aluminum nitride, pair made of a zirconium dopant on an aluminum site and a hafnium dopant on an aluminum site, charge +1, spin 1/2, about C1 symmetry, nucleus: Zr with 4 N at 2.04 to 2.10 Å, part of the defect and with the most spin by DD-PBE0 on HSE06 geometries (remark: hardly checked against measurements for such a metal; much of the isotropic part may be the PAW potential's error; the isotropic part is numerically unsure by about 3 MHz; the orbital term is left out, and may be large; the isotropic part lacks core polarization) => a$_{iso}$(⁹¹Zr) -10.7 MHz
antiferrodistortive strontium titanate, molybdenum dopant on a titanium site, charge +1, spin 1/2, about C1 symmetry, nucleus: Mo with 6 O at 1.86 to 2.02 Å, part of the defect and with the most spin by HSE (remark: transition-metal guests' couplings missed their lab check; some of the distortion may be the host's own; the orbital term is left out, and may be large) => ⁹⁵Mo Fermi contact coupling 86.4 MHz, molybdenum-95 axial hyperfine coupling b (A∥ = a + 2b) 32.0 MHz
Al(CH$_3$)I on η2-CuAl(001), Al/Cu termination, axes chosen so that b < c < a by rev-vdW-DF2 => nearest-neighbour Al_ads–Cu_surf distance 2.48 Å, shortest Al(adsorbate)–Al(surface) bond length 2.76 Å, nearest-neighbour I_ads–Al_surf distance 2.74 Å, Al–C bond distance in the adsorbate 1.97 Å, C–H bond distance in the adsorbate 1.10 Å, Al–I bond distance in the adsorbate 2.71 Å
reaction Ru(CH2CHCHCH2)(PhEt)* + O* → Ru(cyclo[C(CH2CH2)CHCHCHCHCH])(CH2CHCHCH2)* + OH* on Ru(10-15) precovered with 5.9 O per nm², 1.69 nm² cell, PhEt: ethylbenzene by harmonic transition-state theory on RPBE//rev-vdW-DF2 (remark: the layer rearranges into a higher form than its reference, and a lower one may exist; the search may have missed a lower arrangement of the layer; may be too fast, as any rise to the separated fragments isn't counted; further bonds break past the saddle) => log10 of the forward reaction rate per site in s⁻¹ at unit coverages and 200 °C -8.8, log10 of the forward reaction rate per site in s⁻¹ at unit coverages and 300 °C -5.2, log10 of the forward reaction rate per site in s⁻¹ at unit coverages and 400 °C -2.7
α-quartz SiO2(10-10) with 7.6 vicinal silanols per nm², etch step (*O)2SiF2 + HCl(g) → (*O)SiClF2 + *OH (HCl breaking the Si-O back bond; once the site has reacted with 1 HF), 1.31 nm² cell by r2SCAN+rVV10 (remark: charges from the smooth valence density) => total QTAIM charge of the gas-derived atoms at the transition state -0.04 e, sum of the Bader charges of the atoms from the gas phase (products adsorbed) -0.02 e
anion-doped polar o-Hf$_{0.5}$Zr$_{0.5}$O$_2$ with 3.12% of the anion sites occupied by C and 3.12% of the O sites vacant as charge compensation, zero pressure, single Hf$_{16}$Zr$_{16}$C$_2$O$_{60}$ SQS realization, lowest switching path found with all atoms free to move independently, 32 f.u. by HSE06 on r2SCAN+rVV10 geometries (remark: not checked against measurements) => barrier height for polarization switching 42.9 meV per formula unit
amorphous gallium-zinc oxide (2:1 Ga:Zn), O atom (neighbours Zn at 1.83 Å (which has 3 O), Zn at 1.87 Å (4 O), Zn at 1.89 Å (4 O)), undefected host, quenched structure no. 6 by r2SCAN ΔSCF (remark: not checked against measurements; a learned potential made the glass) => XPS chemical shift ΔE$_b$ of the O 1s level relative to its mean in the defect-free film -1.05 eV
MgZn7Se8 (F-43m), Y on Mg's site, an ordered alloy by DD-RSH-CAM + a hydrogenic model with r2SCAN's band mass (remark: this method missed its lab check) => (+/0) defect level above the top of the valence band 3.18 eV, (+/0) defect level below the bottom of the conduction band 0.02 eV
rutile germanium dioxide (P4$_2$/mnm), iron dopant on a germanium site, charge -1, spin 5/2, about D2h symmetry, nucleus: Ge with 6 O at 1.85 to 1.93 Å, 3.42 Å from the atom with the most spin, mean of 4 alike by HSE (remark: the isotropic part lacks core polarization) => smallest-magnitude principal value of the ⁷³Ge hyperfine tensor -0.56 MHz, ⁷³Ge A-tensor principal component (second largest in magnitude) -0.61 MHz, largest-magnitude principal value of the ⁷³Ge hyperfine tensor -0.87 MHz
amorphous In-Ga-Zn oxide (In:Ga:Zn = 1:2:1), O atom (bonded to 1 In, 1 Ga and 1 Zn; 3.87 Å from the defect) at an O vacancy with one H 2.4 Å away (charge -1; as H on metal; the missing O was bonded to 3 Ga; the metals nearest to the vacant site are Ga at 1.4 Å, Zn at 2.0 Å, Ga at 2.3 Å, Zn at 3.0 Å and Ga at 3.2 Å) by HSE06 on r2SCAN geometries (remark: such values missed their lab check; a learned potential made the glass; metals trap two of the electrons, and in HSE06 such forms are almost never as stable as charge +1) => C_Q (e²qQ/h) of ¹⁷O 6.23 MHz
m-zirconia, pair made of an oxygen vacancy defect and a lanthanum dopant on a zirconium site, charge 0, spin 1/2, on the O site with 3 Zr at a mean 2.09 Å, about C1 symmetry, nucleus: O with 4 Zr at 2.09 to 2.28 Å, 2.09 Å from the atom with the most spin by HSE => oxygen-17 hyperfine interaction tensor eigenvalue closest to zero -5.10 MHz, ¹⁷O A-tensor eigenvalue of intermediate magnitude -5.22 MHz, largest-magnitude principal value of the ¹⁷O hyperfine tensor -9.61 MHz, core spin-polarisation contribution to A$_{iso}$(¹⁷O) 0.89 MHz
Ru$_2$Al$_3$ (I4/mmm), Ir dissolved, chemical potentials bounded by the elemental phases or spontaneous vacancy formation, competing compounds not considered by optB86b-vdW on r2SCAN geometries (remark: the same calculation in r2SCAN missed its lab check) => Q (V_Ru mechanism, equilibrium, Ru-rich, from the most stable site) 5.65 eV, Al-rich equilibrium activation enthalpy of diffusion via V_Ru, with its most stable site as the zero of energy 3.98 eV
W segregated at the Σ9 (114)[1-10] symmetric tilt grain boundary in fcc Ir, solute swapped for an Ir atom 0.9 Å from the plane of the boundary, one per 1.25 nm² of boundary area by r²SCAN (remark: this method missed its lab check) => segregation energy ΔE$_{seg}$ from a bulk Ir substitutional site (negative if bound) -0.36 eV
parallel bilayer of CdI2 with its upper layer shifted 1/6 of the cell's long diagonal from AbC CaB stacking, sites lettered from the bottom, anions upper-case, AbC AbC at 1/3 by r2SCAN+rVV10 (remark: not checked against measurements) => E$_{rel}$ (reference: AbC AbC stacking) 45.96 meV per unit cell, interlayer separation measured between the facing planes of atoms 3.911 Å
second intermediate in the aqueous cleavage of the Ge-Ge bond of Ge(GeH3)(OH)2-GeH3 (a cluster model of germanium) by HF, 6 further explicit waters, etchant at 1 mol/L, associative path; at this point: with the bond broken and a new group on the center by B3LYP-D4/C-PCM => internuclear distance of the scissile Ge–Ge bond to the leaving group 4.195 Å, new Ge–F bond length 1.797 Å, angle between the newly formed bond and the leaving-group bond 147 deg
surface-hydroxylated anatase TiO$_2$(001) (4.7 OH_t/nm²), C atom (bonded to N and 2 C; C-N 1.37 Å, C-C 1.40 to 1.41 Å) of intact adsorbed benzotriazole, θ = 0.78 nm⁻² by HSE06 ΔSCF on r2SCAN+rVV10 geometries (remark: not checked against measurements; the real surface's full reconstruction is left out) => core-level C 1s binding-energy shift (relative to C bonded to N and 2 C in gaseous benzotriazole, 1.38, 1.40 and 1.41 Å from its heavy neighbours) 0.11 eV